First-principles data

[DFT-LDA] tetragonal intermetallic SrMg2AuGa (I4mm), (100)-oriented surface, 4.4 Å thin film: calculated band-gap energy = 0.00 eV